First-principles data

single Au adatom on the Pt(111) surface; transition-state theory on RPBE with r2SCAN+rVV10's prefactor (remark: the same calculation in r2SCAN+rVV10 missed its lab check on barriers); hop frequency per pathway in the easiest direction at 25 °C: 1.9e+09 s⁻¹; hop frequency per pathway in the easiest direction at 100 °C: 7.3e+09 s⁻¹; hop frequency per pathway in the easiest direction at 250 °C: 3.4e+10 s⁻¹
a single Mo adatom on Cu(110); transition-state theory on r2SCAN+rVV10 (remark: this method missed its lab check on barriers; the adatom is metastable, as it's lower once it enters or rearranges the surface; functionals disagree on its spin; only a scale, as the barrier is under 3 kT); hop frequency per pathway in the easiest direction at 400 °C: 1.1e+11 s⁻¹